* gaseous GeF2I2, name: difluorodiiodogermane: CCSD(T)//ωB97X-D3(BJ) vertical ionization energy 10.22 eV
* gaseous S(OH)2, name: dihydroxosulfur: PBE0-D3(BJ)//ωB97X-D3(BJ) (remark: not checked against measurements) vertical ionization energy 9.23 eV, adiabatic ionization energy 8.69 eV
* gaseous IrI(CO)3, name: tricarbonyliodoiridium: B2GP-PLYP-D3(BJ)//ωB97X-D3(BJ) (remark: not checked against measurements) vertical ionization energy 8.68 eV, adiabatic ionization energy 8.77 eV, adiabatic electron affinity 1.80 eV
* gaseous PH2(SMe), name: (methanethiolato)phosphine: PBE0-D3(BJ)//ωB97X-D3(BJ) (remark: not checked against measurements) vertical ionization energy 9.12 eV, adiabatic ionization energy 8.43 eV
* gaseous NbO(OH)2, name: dihydroxooxoniobium: ωB97M-V//ωB97X-D3(BJ) (remark: not checked against measurements) vertical ionization energy 7.99 eV, adiabatic ionization energy 7.66 eV, vertical electron affinity 0.79 eV, adiabatic electron affinity 0.96 eV, anion vertical detachment energy 1.06 eV
* gaseous MoO2(NH2)2, name: diamidodioxomolybdenum: CCSD(T)//ωB97X-D3(BJ) (remark: not checked against measurements) vertical ionization energy 9.69 eV, adiabatic ionization energy 9.50 eV, adiabatic electron affinity 1.05 eV, anion vertical detachment energy 2.07 eV
* gaseous PO(OH)2, name: dihydroxooxophosphorus: CCSD(T)//ωB97X-D3(BJ) (remark: not checked against measurements) vertical ionization energy 9.43 eV, adiabatic ionization energy 8.05 eV, vertical electron affinity 1.39 eV, adiabatic electron affinity 2.41 eV, anion vertical detachment energy 3.33 eV
* gaseous AlBr3(PMe3), name: tribromo(trimethylphosphine)aluminium: B2GP-PLYP-D3(BJ)//ωB97X-D3(BJ) (remark: not checked against measurements) vertical ionization energy 9.53 eV, adiabatic ionization energy 9.01 eV, adiabatic electron affinity 0.12 eV, anion vertical detachment energy 1.62 eV